{"compound": "N on an O site at the (110) twin boundary of monoclinic HfO2", "system": "charge number -1, interfacial solute concentration of one atom per 1.15 nm^2", "method": "DFT (r2SCAN)", "remark": "not checked against measurements; no finite-size charge correction", "ΔE_seg for the lowest-energy segregation site, bulk HfO2 substitutional reference (negative = attractive) [eV]": -0.06}